First-principles data

rhombohedral scandium bismuth selenide (Sc2BiSe) (space group R-3m), (10-10) slab, 3.4 Å film | PBEsol | electronic density of states near the Fermi level (within about 0.2 eV) 1.215 states/eV per atom
rhombohedral hafnium niobium nitride (Hf3NbN4) (space group R-3m), Bi_{Nb} defect, 1 in 4 | rev-vdW-DF2 (remark: doubtful: it includes the strain energy of another functional's geometry) | energy of substitution 6.7 eV
Cu3Al2GaTe6 (space group P31m) | PBEsol | electronic density of states near the Fermi level (within about 0.4 eV) 0.225 states/eV per atom | GH 18.74 GPa | Young's modulus (Voigt–Reuss–Hill average) 50.40 GPa | maximum zone-centre vibrational frequency of the computational cell 344.1 cm^-1 | alloy formation enthalpy from the P3m1 parent compounds CuGaTe2 and CuAlTe2 -1.288 meV/atom | Hill-averaged Poisson ratio 0.345
triclinic copper(II) tantalate (CuTa2O6) (space group P-1), (100) slab, 10.9 Å film | r²SCAN (remark: not the ground state) | ionization potential 6.2 eV
tetragonal Mg-Hf-Bi compound MgHfBi (space group P4/nmm), (100) slab, 8.7 Å film | HISS+SOC | electronic density of states near the Fermi level (within about 0.2 eV) 0.266 states/eV per atom
VIr8Ni2 (space group C2/m), (100) surface, 6.5 Å film | PET-OMat-S (machine-learned potential) | surface energy 2.5 J m⁻²
tetragonal silver orthosilicate (Ag4SiO4) (space group P4_2/n) | r²SCAN+SOC | computed bandgap energy 1.0 eV
hexagonal Rh-In compound RhIn2 (space group P-62m), (10-10) slab, 19.2 Å film | HISS | computed bandgap energy 0.0 eV
η-uranyl oxide, (100) slab, 10.4 Å film | PBEsol+U | ionization potential 6.9 eV
K2TiWN4 (space group #82), neutral Ti-on-K antisite (site 1 of 2), supercell size: 40 atoms, reference: pure elements | HSE06 (remark: doubtful: it includes the strain energy of another functional's geometry) | defect formation energy 3.0 eV
K2Ca2SbBi (space group P4mm), neutral Sb-on-Bi antisite, 24-atom cell, from the pure elements | LDA (remark: doubtful: it includes the strain energy of another functional's geometry) | defect formation energy -0.2 eV
tetragonal Zr-Ti-Fe compound ZrTi2Fe3 (space group P4/mmm) | r²SCAN | formation energy from the elements -0.1 eV atom⁻¹
cubic potassium hexafluoronickelate (K2NiF6) (space group Fm-3m), (110) slab, 11.4 Å film | r²SCAN+rVV10 | computed smallest direct gap 2.164 eV
K4SnPbSe2Te2 (space group Pm) | PET-OMAD-S (machine-learned potential) | polycrystalline shear wave velocity 1.501 km s⁻¹ | θD from the mean sound velocity 146.0 K
monoclinic Bi2SSeI2 (space group Pm), free-standing 2D crystal, 1 layer | r²SCAN+rVV10 (remark: doubtful: it includes the strain energy of another functional's geometry) | formation energy from the elements -0.6 eV atom⁻¹
orthorhombic neptunium silicide (NpSi) (space group Cmcm) | HISS | computed bandgap energy 0.0 eV